Ba4SnGeP4 (P21) by DFT-r2SCAN → ΔH_mix relative to Ba2GeP2 (P21/c) and Ba2SnP2 (P21/c) 7.123 meV atom⁻¹